{"compound": "Ba₂IrO₄", "space_group": "I4/mmm", "method": "r²SCAN+SOC", "electronic density of states near the Fermi level (within about 0.2 eV) [states/eV per atom]": 0.434}
{"compound": "Ta₂ReS₂Se₄", "space_group": "P3m1", "method": "DFT-LDA", "electronic density of states near the Fermi level (within about 0.2 eV) [states/eV per atom]": 0.719}
{"compound": "ReCo₂Ge", "space_group": "Fm3̄m", "method": "r2SCAN meta-GGA", "electronic density of states near the Fermi level (within about 0.2 eV) [states/eV per atom]": 0.346, "Fermi velocity averaged over the Fermi surface [10⁵ m/s]": 5.151, "spin polarization near E_F [%]": 73.69, "maximum spin magnetic moment on a single atom [Bohr magnetons]": 1.782}
{"compound": "RhPdO2", "space_group": "R-3m", "system": "-2.4% uniaxial strain along [0001], other dimensions held", "method": "DFT (PBEsol)", "electronic density of states near the Fermi level (within about 0.2 eV) [states/eV per atom]": 0.151, "Fermi velocity averaged over the Fermi surface [10⁵ m/s]": 5.789, "strain energy E_s [meV/atom]": 10.59, "tension-positive uniaxial stress [GPa]": -11.82}
{"compound": "PdCo₂Pt₅Ni₂", "space_group": "P2/m", "method": "optB86b-vdW", "electronic density of states near the Fermi level (within about 0.2 eV) [states/eV per atom]": 1.200, "spin polarization near E_F [%]": -45.17, "maximum spin magnetic moment on a single atom [Bohr magnetons]": 1.859}
{"compound": "Hf₂Co", "space_group": "I4/mcm", "method": "r2SCAN meta-GGA", "electronic density of states near the Fermi level (within about 0.2 eV) [states/eV per atom]": 0.936, "G_H [GPa]": 36.37, "Hill Young's modulus E_H [GPa]": 100.5, "elastic modulus C11 [GPa]": 197.2, "elastic modulus C12 [GPa]": 172.3, "elastic modulus C13 [GPa]": 75.27}
{"compound": "TaTiW₄", "space_group": "C2/m", "method": "vdW-DF2", "electronic density of states near the Fermi level (within about 0.2 eV) [states/eV per atom]": 0.658}
{"compound": "La₂InO₂", "space_group": "I4/mmm", "method": "HSE06 hybrid DFT", "electronic density of states near the Fermi level (within about 0.2 eV) [states/eV per atom]": 0.529}
{"compound": "Pb₃Ni₂O₅", "space_group": "Cmmm", "method": "BEEF-vdW", "electronic density of states near the Fermi level (within about 0.2 eV) [states/eV per atom]": 0.504, "spin polarization near E_F [%]": -29.91, "maximum spin magnetic moment on a single atom [Bohr magnetons]": 0.226}
{"compound": "BaNiIrSi2", "space_group": "I-4m2", "system": "on the lattice of BaPtIrSi2", "method": "SCAN+rVV10", "electronic density of states near the Fermi level (within about 0.2 eV) [states/eV per atom]": 0.505}
{"compound": "YPd₅Al₄", "space_group": "P4/mmm", "system": "+1.5% uniaxial strain along [100]", "method": "r²SCAN+SOC", "remark": "doubtful", "electronic density of states near the Fermi level (within about 0.2 eV) [states/eV per atom]": 0.370}
{"compound": "MgGeBi2", "space_group": "P4/mmm", "system": "on the lattice of MgSnBi2", "method": "DFT (PBEsol)", "remark": "doubtful", "electronic density of states near the Fermi level (within about 0.2 eV) [states/eV per atom]": 0.534, "Fermi velocity averaged over the Fermi surface [10⁵ m/s]": 8.637}
{"compound": "TiNi6Ga", "space_group": "P4/mmm", "system": "+5.4% shear strain between [100] and [001]", "method": "r²SCAN+SOC", "electronic density of states near the Fermi level (within about 0.2 eV) [states/eV per atom]": 0.752}
{"compound": "TiNi2Si6", "space_group": "P-3m1", "method": "DFT (PBEsol)", "electronic density of states near the Fermi level (within about 0.2 eV) [states/eV per atom]": 0.401}
{"compound": "Ag8Pd", "space_group": "P-3m1", "method": "SG4", "electronic density of states near the Fermi level (within about 0.2 eV) [states/eV per atom]": 0.295}
{"compound": "CaMgSb", "space_group": "I4/mmm", "system": "-2% uniaxial strain along [001]", "method": "optB88-vdW", "electronic density of states near the Fermi level (within about 0.2 eV) [states/eV per atom]": 0.229}